Simulation summary

With derived from perturbation theory for the dielectric response (r2SCAN), we obtain for orthorhombic LuOI [Cmcm] a difference between the two largest principal indices of 0.193.